* amorphous HfO2 with a surface OH density of 6.7 nm⁻², Hf atom (bonded to 4 Cl, and to 2 O of the surface) of intact adsorbed HfCl4, 0.84 nm⁻² coverage: PBEsol ΔSCF on r²SCAN+rVV10 geometries (remark: not checked against measurements; one small patch, and a learned potential made the glass; less sure for a transition metal in a compound) core-level Hf 4f7/2 binding-energy shift (relative to Hf bonded to 4 Cl in gaseous HfCl4) -2.58 eV